crystal & space group & method & result \\
\hline
cubic NpLaRb₂O₆ & Fm3̄m & HSE06 hybrid DFT & calculated energy gap 3.10 eV \\
rhombohedral InNa₂SbCl₆ & R3 & r2SCAN+rVV10 & ΔEf -1.46 eV atom⁻¹ \\
monoclinic Pt₃Rh₃W₂ & Pm & r2SCAN meta-GGA & Drude plasma frequency 3.18 eV; root mean square (RMS) electron velocity on the Fermi surface 2.43 ×10⁵ m/s; electrical resistivity times electron MFP 14.5 ×10⁻¹⁶ Ω m²; ħω_p,min 3.01 eV; ωp,max 3.28 eV; ρλ along the most favorable axis 13.0 ×10⁻¹⁶ Ω m² \\
WCo5 & P-62m & r2SCAN meta-GGA & interband ε2 at 0.5 eV 95; interband ε2 at 0.75 eV 52; interband ε2 at 1 eV 37; interband ε2 at 1.25 eV 39; interband ε2 at 1.5 eV 40; interband ε2 at 2 eV 31 \\
cubic NH₄BPO₄F & P2₁3 & r2SCAN meta-GGA & mean atoms-in-molecules (AIM) basin volume for N 15.8 Å^3; mean atoms-in-molecules (AIM) basin volume for H 2.9 Å^3; mean atoms-in-molecules (AIM) basin volume for B 1.1 Å^3; mean atoms-in-molecules (AIM) basin volume for P 2.8 Å^3; mean atoms-in-molecules (AIM) basin volume for O 15.6 Å^3; mean atoms-in-molecules (AIM) basin volume for F 16.7 Å^3 \\
monoclinic ordered Hg₀.₂Cd₀.₈O & C2/m & r2SCAN meta-GGA & lightness (L*) 55; a* value 0.00; b* coordinate in CIELAB colour space 0.00; CIELAB chroma C* 0.00 \\
tetragonal Zn₅Ag₄Zr & P4/mmm & r2SCAN meta-GGA & interband ε2 at 3 eV 12; interband ε2 at 5 eV 5.1 \\
triclinic Pu₃YK₄O₁₂ & P1̄ & r2SCAN+U & per-atom electron population of the occupied Pu(5f) states 4.7; occupied Pu 5f band center relative to the valence band maximum -1.94 eV; per-atom electron population of the occupied O(2p) states 4.7; occupied O 2p band center relative to the valence band maximum -2.53 eV \\